DFT results

monolayer of MoS2, then modified (added O: 5.7 per nm²), recoil ejection of MoO6S from the surface, T = 0 K, supercell area 1.40 nm², outward normal recoil of the whole MoO₆S species, with its Mo atom 2.66 Å deeper than the topmost atom and 1 Mo–O bond to the surface by r²SCAN → mean Bader charge on the bonded O neighbors before the kick -1.04 e
initially bare monoclinic HfO2(-111), then modified (O replaced by 2 F: 5.3 per nm²), recoil ejection of HfF from the surface, kick along the outward normal to the group HfF as a whole, which has 3 Hf-O and 4 Hf-F bonds to the surface and whose Hf lies 1.86 Å below the highest atom, 1.31 nm² cell at 0 K by r²SCAN → mean Bader charge on the bonded O neighbors before the kick -1.28 e